r²SCAN gives MnAu5Sb (P4/mmm) an electrons per atom (filled shells, Sb 5p) of 3.5 and a band centre from the Fermi level (filled shells, Sb 5p) of -3.70 eV.
r²SCAN predicts that Mg2RhSc3 (Cmmm) has an electrons per atom (filled shells, Sc 3d) of 2.0, a band centre from the Fermi level (filled shells, Sc 3d) of -1.61 eV, an electrons per atom (filled shells, Rh 4d) of 8.4 and a band centre from the Fermi level (filled shells, Rh 4d) of -2.88 eV.
r²SCAN gives As3La2Ni4Sb (P-4m2) an electrons per atom (filled shells, La 5d) of 2.3, an electrons per atom (filled shells, La 4f) of 0.2, a band centre from the Fermi level (filled shells, La 4f) of -1.89 eV, an electrons per atom (filled shells, Ni 3d) of 8.9, a band centre from the Fermi level (filled shells, Ni 3d) of -1.96 eV and an electrons per atom (filled shells, Sb 5s) of 1.5.
r²SCAN gives Au5Bi2Ga2 (P-1) an electrons per atom (filled shells, Bi 6s) of 1.9, a band centre from the Fermi level (filled shells, Bi 6s) of -10.98 eV, an electrons per atom (filled shells, Bi 6p) of 3.1 and a band centre from the Fermi level (filled shells, Bi 6p) of -2.83 eV.